{"compound": "NdYCr6", "space_group": "R3m", "method": "PBE", "length of lattice vector a [Å]": 5.269, "lattice parameter c [Å]": 48.44}
{"compound": "cubic lead titanium oxide", "system": "at 4 GPa", "method": "PBE", "length of lattice vector a [Å]": 3.938, "ρ [g/cm^3]": 8.241, "nearest-neighbor distance averaged over all atoms [Å]": 2.132, "shortest O–neighbor distance in the first coordination shell [Å]": 1.969, "maximum first-shell O–neighbour separation r_max [Å]": 1.969, "(V − V_0)/V_0 [%]": -2.193, "experimental value": "PbTiO3 (cubic perovskite, Pm-3m) at ambient pressure: a = 3.961 Å; PbTiO3 (macedonite, tetragonal perovskite, P4mm) at ambient pressure: density 7.82 g/cm³"}
{"compound": "alpha-quartz silicon dioxide", "system": "at 8 GPa", "method": "PBEsol", "length of lattice vector a [Å]": 4.644, "lattice parameter c [Å]": 5.236, "ρ [g/cm^3]": 3.061, "nearest-neighbor distance averaged over all atoms [Å]": 1.608, "shortest Si–neighbor distance in the first coordination shell [Å]": 1.608, "maximum first-shell Si–neighbour separation r_max [Å]": 1.617, "experimental value": "SiO2 (quartz, P3121) at ambient pressure: a = 4.903, c = 5.393 Å; SiO2 (β-quartz (low-temperature, trigonal), P3121) at ambient pressure: density 2.65 g/cm³ (298 K)"}
{"compound": "monoclinic HfNbIr2O8 (hafnium niobium iridium oxide)", "space_group": "C2/m", "system": "+2% uniaxial strain parallel to [001]", "method": "PBE", "length of lattice vector a [Å]": 9.226, "b [Å]": 6.386, "lattice parameter c [Å]": 4.780, "ρ [g/cm^3]": 9.243, "nearest-neighbor distance averaged over all atoms [Å]": 2.022, "shortest O–neighbor distance in the first coordination shell [Å]": 2.000}